First-principles data

Al3Ga3Sb4As2 (#156) by LDA (remark: doubtful: it includes the strain energy of another functional's geometry) → formation energy -0.19 eV/atom
Ga2AlB2P5 (#160), ordered, space group R3m, 36% unlike pairs by PBEsol → formation energy -0.20 eV/atom
TlH3Cu2S2O10 (C2/m) by PBEsol → formation energy -1.14 eV/atom
FeNiF6 (R-3) by LDA (remark: doubtful: it includes the strain energy of another functional's geometry) → formation energy -2.07 eV/atom
Mg3RuPd2Sn3 (#189) by vdW-DF-cx (remark: doubtful: it includes the strain energy of another functional's geometry) → formation energy -0.46 eV/atom
Bi2Se3O10 (#15) by SCAN (remark: doubtful: it includes the strain energy of another functional's geometry) → formation energy -1.04 eV/atom
FeCo5Zn2 (#139) by MACE-MPA-0 (machine-learned potential) → formation energy 0.00 eV/atom
Cr3Mo3Ge2 (R32) by LDA (remark: doubtful: it includes the strain energy of another functional's geometry) → formation energy -0.15 eV/atom
CdGa4As4Se (Cm) by HSE06 → formation energy -0.50 eV/atom
tungsten diarsenide (WAs2) (#36) by RPA@r2SCAN → formation energy -0.06 eV/atom
Ge3PO4F3 (#146) by optPBE-vdW → formation energy -2.04 eV/atom
CoOBr (Pmmn) by r2SCAN (remark: doubtful: it includes the strain energy of another functional's geometry) → formation energy -0.91 eV/atom
MgLa2GeO6 (R-3) by LDA → formation energy -3.24 eV/atom
BaBiCuSe3 (#63) by r2SCAN → formation energy -1.04 eV/atom
YSiGe (#187), ordered, space group P-6m2, 100% unlike pairs by PET-OMat-S (machine-learned potential) → formation energy -0.48 eV/atom
Ta2CN (#123) by PBEsol → formation energy -0.87 eV/atom
Hf3SSe3Te2 (#8) by r2SCAN+D3(BJ) → formation energy -1.42 eV/atom
Fe10SnPb (#12) by r2SCAN → formation energy 0.14 eV/atom
Cd2Al2Te4Se (#164) by MS2 (remark: doubtful: it includes the strain energy of another functional's geometry) → formation energy -0.41 eV/atom
Ba2HgSe2F2 (#115) by r2SCAN → formation energy -2.58 eV/atom
LaNiO4 (#2) by PBEsol → formation energy -1.72 eV/atom
platinum monoboride (PtB) (#166) by SevenNet-l3i5 (machine-learned potential) (remark: doubtful: it includes the strain energy of another functional's geometry) → formation energy -0.18 eV/atom
Zr2PtNi3Si4 (P-4m2) by AM05 → formation energy -0.94 eV/atom
K2LiMnH6 (#164) by r2SCAN+rVV10 → formation energy -0.31 eV/atom
Cu2ZrS3 (#11) by r2SCAN (remark: doubtful: it includes the strain energy of another functional's geometry) → formation energy -0.97 eV/atom
ordered In0.8Al0.2As (#8) by SG4 → formation energy -0.18 eV/atom
HfZr7 (Immm) by MACE-MPA-0 (machine-learned potential) → formation energy 0.03 eV/atom
titanium diselenide (TiSe2) (#166) by r2SCAN+D3(BJ) → formation energy -1.30 eV/atom
Hf3Pd (#223) by HSE06 (remark: doubtful: it includes the strain energy of another functional's geometry) → formation energy -0.28 eV/atom
Cd2Pb3S3Se2 (#166) by PBEsol → formation energy -0.52 eV/atom
Mo5Ru3Ni2 (Cm) by PET-OMat-S (machine-learned potential) → formation energy 0.10 eV/atom
BaAu2As2 (#11) by r2SCAN → formation energy -0.63 eV/atom